With RPBE, we obtain for TiAl intermetallic (space group P4/mmm) (L1_0, uniaxial tensile stress along [100] with the remaining stress components relaxed to zero) (remark: past the first instability in r2SCAN) a true stress σ at a tensile strain of 15% of 15.5 GPa, a true stress σ at a tensile strain of 17.5% of 16.2 GPa and a true stress σ at a tensile strain of 18.8% of 16.0 GPa.

With rev-vdW-DF2 with HSE06 band edges, we obtain for F on As's site in Al4Sb3As (space group P-43m) (an ordered alloy, with the pure elements as reservoirs) (remark: not checked against measurements) a defect formation enthalpy with the Fermi energy at midgap of -1.43 eV and a q minimizing the formation energy E_f(q) at EF = Eg/2 above the VBM of 0.00 e.

Calculations on B on C's site next to Cl on C's site in 4H-SiC (space group P63mc) (in its lowest form at each charge) with DD-r2SCAN (remark: not checked against measurements) yield an ε(+1/+2) − Ev of 2.19 eV, a linear pressure coefficient of ε(+2/+1) − E_VBM of 6 meV/GPa and a pressure coefficient of EC − ε(+2/+1) of -2 meV/GPa.

With rev-vdW-DF2//r2SCAN+rVV10, we obtain for the reaction Cr* + 3 F* + Hhfac(g) → Cr vacancy + CrF2(hfac)(g) + HF(g) at a top Cr atom (originally bonded to 5 F) on fivefold-coordinated site on CrF3(01-12) (cell area 1.27 nm²) (remark: r2SCAN+rVV10 missed its lab check on which materials etch; includes a rearrangement of the surface; its electronic state is in doubt) an energy of the overall reaction per atom removed of 4.47 eV.